Calculated properties

| Crystal | Space group | Case | measured | Theory | Calculated electronic band gap [eV] |
|---|---|---|---|---|---|
| InSb (indium antimonide) | R3m, no. 160 | on the lattice of BiSb | unstrained InSb (sphalerite, F-43m): band gap = 0.17 eV (300 K, direct) | PBEsol+D3(BJ) | 0.0 |
| RuCuP (ruthenium copper phosphide) | F-43m, no. 216 | - | - | HSE | 0.0 |